Calculated properties

formula  space group  system  method  remark  result
PtGe2(100) surface  Pnnm, no. 58  t_film = 14.6 Å  BLYP  doubtful: it includes the strain energy of another functional's geometry  surface energy per unit area 0.89 J m-2
Sn6TeSSe10  -  sheet  PBEsol+D3(BJ)  doubtful  ionization potential 5.90 eV
ZnGePAs(11-20) surface  R3m, no. 160  t_film = 4.0 Å  GGA-PBE  -  surface energy per unit area 0.34 J m-2
InAg2Sb  Pmm2  -  PBE+SOC  -  near-Fermi-level density of states (DOS, window half-width ≈ 0.4 eV) 0.358 states/eV per atom
InCu2ScO4(010) surface  C2/m, no. 12  t_film = 6.5 Å  GGA-PBEsol  -  ionization potential 4.67 eV
SrAg2Sn2  I4/mmm  (100) surface, 4.6 Å film  vdW-DF2  -  electron work function 3.88 eV
α-CsSO2F(010) surface  -  t_film = 6.3 Å  GGA-PBEsol  -  surface energy per unit area 0.16 J m-2
CuAsN2  I-42d, no. 122  -  SCAN  doubtful: it includes the strain energy of another functional's geometry  E_f 0.37 eV atom⁻¹